DFT results

compound  symmetry  theory  result
Cu4Au3  Immm, no. 71  r²SCAN  mean Bader charge (Cu) 0.29 e; mean Bader charge (Au) -0.39 e
Tm2GeI2  R-3m, no. 166  r2SCAN+rVV10  mean Bader charge (Tm) 1.72 e; mean Bader charge (Ge) -2.05 e; mean Bader charge (I) -0.69 e
La3TaPd12  P4/mmm, no. 123  r²SCAN  mean Bader charge (La) 1.46 e; mean Bader charge (Ta) 1.59 e; mean Bader charge (Pd) -0.50 e
Hf2ZrAu  P4/mmm, no. 123  r²SCAN  mean Bader charge (Hf) 0.48 e; mean Bader charge (Zr) 0.58 e; mean Bader charge (Au) -1.54 e
K2MnU3O11  R-3c, no. 167  r2SCAN+U  mean Bader charge (K) 0.87 e; mean Bader charge (Mn) 1.62 e; mean Bader charge (U) 3.03 e; mean Bader charge (O) -1.13 e
C10H20CuN2O4  P1, no. 1  r2SCAN+rVV10  mean Bader charge (N) -1.13 e; mean Bader charge (H) 0.10 e; mean Bader charge (Cu) 1.15 e; mean Bader charge (C) 0.41 e; mean Bader charge (O) -1.25 e
spinel sodium molybdate  -  r²SCAN  mean Bader charge (Na) 0.89 e; mean Bader charge (Mo) 2.71 e; mean Bader charge (O) -1.12 e
MnRhAsO6  P-31c, no. 163  r2SCAN+U  mean Bader charge (Mn) 1.82 e; mean Bader charge (Rh) 1.70 e; mean Bader charge (As) 2.84 e; mean Bader charge (O) -1.06 e
Cr4ZnC2P  P-6m2, no. 187  r²SCAN  mean Bader charge (Cr) 1.11 e; mean Bader charge (Zn) -0.39 e; mean Bader charge (C) -1.57 e; mean Bader charge (P) -0.91 e
Zr5AuBi3  P63/mcm, no. 193  r²SCAN  mean Bader charge (Zr) 1.14 e; mean Bader charge (Au) -1.47 e; mean Bader charge (Bi) -1.41 e
GdAmV2O8  I-4m2, no. 119  r²SCAN  mean Bader charge (Gd) 2.26 e; mean Bader charge (Am) 2.23 e; mean Bader charge (V) 2.26 e; mean Bader charge (O) -1.13 e
TaC2H6TeCl5  Cmc21  r2SCAN+rVV10  mean Bader charge (Ta) 2.48 e; mean Bader charge (C) -0.37 e; mean Bader charge (H) 0.08 e; mean Bader charge (Te) 0.56 e; mean Bader charge (Cl) -0.56 e
PaTi6Sn4  R-3m  r²SCAN  mean Bader charge (Pa) 1.34 e; mean Bader charge (Ti) 0.82 e; mean Bader charge (Sn) -1.57 e
Rb2NaLiS2  Ibam, no. 72  r2SCAN+rVV10  mean Bader charge (Rb) 0.76 e; mean Bader charge (Na) 0.82 e; mean Bader charge (Li) 0.88 e; mean Bader charge (S) -1.61 e
MoPd4Cu  Pmmm, no. 47  r²SCAN  mean Bader charge (Mo) 0.91 e; mean Bader charge (Pd) -0.29 e; mean Bader charge (Cu) 0.25 e
Ag2Zn3F8  C2/m, no. 12  r²SCAN  mean Bader charge (Ag) 0.79 e; mean Bader charge (Zn) 1.50 e; mean Bader charge (F) -0.76 e
Hf8C4N  R-3m  r²SCAN  mean Bader charge (Hf) 1.39 e; mean Bader charge (C) -2.31 e; mean Bader charge (N) -1.93 e
Al2AmSi2O8  P-3c1, no. 165  r²SCAN  mean Bader charge (Al) 2.58 e; mean Bader charge (Am) 1.68 e; mean Bader charge (Si) 3.33 e; mean Bader charge (O) -1.69 e
ordered Ti2Te2.5S0.5  C2/m, no. 12  r²SCAN  mean Bader charge (Ti) 1.44 e; mean Bader charge (Te) -0.80 e; mean Bader charge (S) -1.76 e
MgZr4(PO4)6  Pc, no. 7  r²SCAN  mean Bader charge (Mg) 1.78 e; mean Bader charge (Zr) 2.82 e; mean Bader charge (P) 3.91 e; mean Bader charge (O) -1.52 e
V2Pd8Cu  C2/m, no. 12  r²SCAN  mean Bader charge (V) 1.23 e; mean Bader charge (Pd) -0.34 e; mean Bader charge (Cu) 0.26 e
Ra2Sn  Fm-3m, no. 225  r²SCAN  mean Bader charge (Ra) 1.14 e; mean Bader charge (Sn) -2.29 e
LaRhAl  Pnma, no. 62  r²SCAN  mean Bader charge (La) 1.30 e; mean Bader charge (Rh) -2.23 e; mean Bader charge (Al) 0.93 e
YCuAl  P-62m, no. 189  r²SCAN  mean Bader charge (Y) 1.58 e; mean Bader charge (Cu) -1.82 e; mean Bader charge (Al) 0.24 e